## alpha-quartz silica
PBE+D3(BJ) results
remark: doubtful: it includes the strain energy of another functional's geometry
total-energy difference E − E_P1: -74.28 meV per atom